Within DFT-r2SCAN, ScInAlGaN4 (Cm) (remark: doubtful: the cell and its end members may not have kept one structure) is found to have a mixing energy relative to ScInAl2N4 and ScInGa2N4 in the Cm structure of 1.032 meV atom⁻¹.